Calculated properties

With GGA-PBEsol, we obtain for CaCoAuAl9 (P-6m2) a density of states within about 0.4 eV of the Fermi energy of 0.348 states/eV per atom.
With AM05, we obtain for the (001) surface of CrB-type BaPb (Cmcm) (12.0 Å film) a calculated band gap E_g of 0.0 eV.
Calculations on a (001) slab of LiAlO₂ (lithium aluminium oxide) (P4₁2₁2) (slab thickness = 7.9 Å) with HSE06@PBE yield an ionization energy of 7.6 eV.
With r²SCAN, we obtain for ZnNiS₄ (P2₁/c) an average bond length from Ni to its 6 closest atoms of 2.373 angstrom.
With HSEsol, we obtain for a (010) slab of AlGaScN₃ (Imm2) (slab thickness = 4.4 Å) an E_vac − E_CBM of 2.1 eV.
Calculations on WC-type niobium(III) nitride with GGA-PBE yield a density of states within about 0.4 eV of the Fermi energy of 0.131 states/eV per atom.
Calculations on PbPdSr₄ (Pmn2₁) with r²SCAN (remark: doubtful: it includes the strain energy of another functional's geometry) yield a formation energy from the elements of -0.5 eV per atom.
Calculations on Ni₂Co₂Fe (C2/m) with GGA-PBE yield a magnetization M of 1.4 μB per atom.
With GGA-PBEsol, we obtain for ordered HfSn₀.₅Si₀.₂₅Ge₀.₂₅O₄ (P4̄m2) an effective mass of electrons of 0.47 mₑ.
Calculations on a (010) slab of In₂Ni₃Sb₂ (Cm) (slab thickness = 6.1 Å) with GGA-PBE yield a γ_surf of 0.9 J/m².
Calculations on neutral v_F (6-fold site) in BiNaCs₂F₆ (P4/mmm) (vs. pure elements, 30 atoms/cell) with GGA-PBEsol yield an energy of formation of 4.8 eV.
With SevenNet-0 (machine-learned potential), we obtain for Cs₆OBr₃Cl (R3̄c) an atomic volume of 44 Å3/atom.
With GGA-PBE, we obtain for a (100) slab of ZrSiSe (zirconium silicon selenide) (P4/nmm) (slab thickness = 9.0 Å) an electron work function of 4.5 eV.
Calculations on a (010) slab of Al₄TaTi (Amm2) (slab thickness = 7.7 Å) with DFT-LDA yield a density of states within about 0.2 eV of the Fermi energy of 0.503 states/eV per atom.
Calculations on ordered Sc₃Ga₀.₅Al₁.₅BN₆ (P31m) with GGA-PBEsol yield an atomic volume of 12 Å3/atom.
Calculations on the (100) surface of RuIrO4 (P-421m) (4.5 Å film) with GGA-PBEsol yield an electron work function of 5.8 eV.
With DFT-LDA, we obtain for Sr_K in KB₃H₃ (Fm3̄m) (1/8 substitution) (remark: doubtful: the moment doesn't fit the electron count, so bands are partly filled on this k-mesh) a net spin magnetic moment per cell of 0.779 μ_B and a maximum site-projected spin moment of 0.142 μ_B.
With MACE-MPA-0 (machine-learned potential), we obtain for CoNi3B2 (Fmm2) a formation energy from the elements of -0.3 eV per atom.
Calculations on a (0001) slab of In₄Li₅ (P3̄m1) (slab thickness = 8.8 Å) with GGA-PBEsol yield a density of states within about 0.2 eV of the Fermi energy of 0.277 states/eV per atom.
With GGA-PBE, we obtain for neutral Sn_Te in SnCdSeTe (R3m) (calculated in a cell of 28 atoms) a mean radial shift ⟨Δr⟩ of the defect's first neighbours (negative if inward) of -0.053 angstrom and a max. displacement of host atoms of 0.289 angstrom.
Calculations on a (112̄0) slab of Al₃P₂As (P3m1) (slab thickness = 7.8 Å) with PBE+D3(BJ) (remark: doubtful: it includes the strain energy of another functional's geometry) yield a γ_surf of 1.1 J/m².
With GGA-PBE, we obtain for the (110) surface of NaH (Fm-3m) (5.1 Å film) a film thickness (nucleus to nucleus) of 3.270 angstrom and a minimum distance between any two atoms of 2.334 angstrom.
Calculations on SnGeBi4Te8 (P-1) with DFT-LDA yield a hole conductivity effective mass (directional harmonic mean) of 0.090 mₑ.
With PET-OMat-S (machine-learned potential), we obtain for a (0001) slab of AuLi₂P (P6₃/mmc) (slab thickness = 15.6 Å) a γ_surf of 0.4 J/m².